{"compound": "Mg3AsClI2", "space_group": "#6", "method": "PET-OMAD-S+D3(BJ) (machine-learned potential)", "θD^el [K]": 160.7}
{"compound": "BaPdZn2", "space_group": "#166", "method": "HSE", "θD^el [K]": 174.0}
{"compound": "ZrTi3S8", "space_group": "#166", "method": "GGA-PBEsol", "θD^el [K]": 366.5}
{"compound": "Sc6BiAs2Se3", "space_group": "#12", "method": "HSE", "θD^el [K]": 369.8}
{"compound": "TiPtAl2", "space_group": "#123", "method": "r²SCAN", "θD^el [K]": 420.4}
{"compound": "Cd2AlAsN4", "space_group": "#31", "method": "PET-OMat-S (machine-learned potential)", "θD^el [K]": 452.1}
{"compound": "In3BSbAs3", "space_group": "#38", "method": "LDA", "θD^el [K]": 265.9}
{"compound": "CaSc2SnO6", "space_group": "#146", "method": "GGA-PBEsol", "θD^el [K]": 562.0}
{"compound": "Cd4MgS4Se", "space_group": "#160", "method": "GGA-PBEsol", "θD^el [K]": 223.3}
{"compound": "BeCdSi2P4", "space_group": "#82", "method": "r²SCAN", "θD^el [K]": 511.0}
{"compound": "BaCuTe2", "space_group": "#119", "method": "GGA-PBEsol", "θD^el [K]": 198.6}
{"compound": "TiW2C2", "space_group": "#71", "method": "HSE", "θD^el [K]": 522.0}